Relaxed structures from a DFT study of the gas-phase protolysis BCl3 + PH3 → BCl2PH2 + HCl

They can include metastable forms and fragments. Learned potentials proposed many of the starting structures.

A free molecule (1 B, 2 Cl, 2 H and 1 P atoms, singlet), relaxed in ωB97X-D3(BJ):
6
pbc="F F F"
P 0.681 0.153 0.993
H 1.413 1.149 0.308
H -0.326 0.99 1.525
B -0.299 -0.509 -0.494
Cl -1.963 -1.003 -0.307
Cl 0.494 -0.781 -2.026
